DFT results

| Formula | Symmetry | Case | Method | Result |
|---|---|---|---|---|
| ordered Sn0.375Si0.625 | R3m, #160 | -1% biaxial strain in the (0001) plane | DFT-PBE | strain perpendicular to the (0001) plane 0.436 % |
| Mo2 S6 V1 | - | 2D sheet | DFT-PBE | avg. NN distance rNN 2.373 Å; vertical distance between the top and bottom atoms 3.420 Å; lattice constant a 3.184 Å; b-axis length 16.99 Å; mean distance between the molybdenum site and the 6 closest atoms 2.445 Å |
| ordered PdIn0.5Al1.5 | Fmm2, #42 | -1% biaxial strain in the (100) plane | DFT-PBEsol | maximum first-shell Pd–neighbour separation r_max 2.752 Å; strain perpendicular to the (100) plane 1.248 % |
| C1 Mo2 N1 Ti2 | I-4m2, #119 | - | DFT-PBE | mean atomic volume 12.8 Å^3/atom |